{"compound": "SrCuTeF", "space_group": "P4/nmm, No. 129", "system": "uniaxially strained by +2.4% along [100], zero transverse strain", "method": "DFT-PBEsol", "calculated direct gap Eg,dir [eV]": 1.284}
{"compound": "Cu3TiS2Te2", "space_group": "Cmm2", "method": "MS-PBEl", "electronic DOS in a window of about ±0.2 eV centered on the Fermi energy [states/eV per atom]": 0.536}